* LaYSbTe (R3m): DFT (LDA) density of electronic states g(E) within roughly 0.4 eV on either side of the Fermi level 0.421 states/eV per atom
* rhombohedral ZrTi4N2 (R-3m), Va_{Ti}^{0} (site 1 of 2), 28-atom cell: MS-B86bl density of electronic states g(E) within roughly 0.4 eV on either side of the Fermi level 0.817 states/eV per atom